DFT results

HfZr3O (Pm-3m) | DFT-r2SCAN | density of electronic states g(E) within roughly 0.2 eV on either side of the Fermi level: 0.702 states/eV per atom | unscreened plasma energy averaged over polarisation directions: 4.624 eV | direction-averaged resistivity scaling figure of merit (ρ_0λ): 11.17 10⁻¹⁶ Ω m²